Simulation summary

[PBEsol+D3] In2Ga2Al3P7 (P1), neutral P-on-In antisite (site 1 of 2), 28-atom cell, from the pure elements (remark: doubtful: it includes the strain energy of another functional's geometry): formation energy E_f = 2.1 eV
[HSE06 hybrid DFT] Al₃Zn₂NiY₃ (P6̄2m), neutral interstitial helium atom, 27-atom host supercell, chemical potentials taken from the elemental phases (remark: doubtful: it includes the strain energy of another functional's geometry): formation energy E_f = 2.1 eV